Computed values

With PET-OMat-S (machine-learned potential), we obtain for Se_Br (6-fold site) in Ba1 Br5 Cs1 Li2 [P4/mmm, #123] (1-in-20 replacement) a substitution energy E_sub of 2.7 eV.

Calculations on Pd substituting for Y in AlB2-type YB2 [P6/mmm] (1 in 18) with LDA (remark: doubtful: it includes the strain energy of another functional's geometry) yield a substitution energy E_sub of 2.0 eV.

Calculations on N_O (next to 2 Ca and 2 Sn) in Ca3 O7 Sn2 [Cmc21, #36] (1-in-14 replacement) with rSCAN (remark: doubtful: it includes the strain energy of another functional's geometry) yield a substitution energy E_sub of 5.1 eV.

With PBEsol, we obtain for Mg substituting for In (8-fold site) in La9Ru4In5 [I4/mmm] (1 in 10) a substitution energy E_sub of 1.1 eV.